DFT results

Within rev-vdW-DF2, realgar (arsenic monosulfide) [P21/c, #14] (+3.6% shear strain between [010] and [001]) is found to have an electron effective mass of 0.75 m_e.
Within DFT (LDA), lithium orthotitanate [Cmcm, #63] (+2.25% shear strain between [001] and [010]) (remark: doubtful) is found to have an electron effective mass of 3.81 m_e.
Within DFT-PBE, hafnium silicate [Cmmm, #65] (+1.5% shear strain between [010] and [100]) is found to have an electron effective mass of 0.53 m_e.
Within DFT-r2SCAN, CPbSeSn [R3m, #160] (at 2 GPa) is found to have an electron effective mass of 0.39 m_e.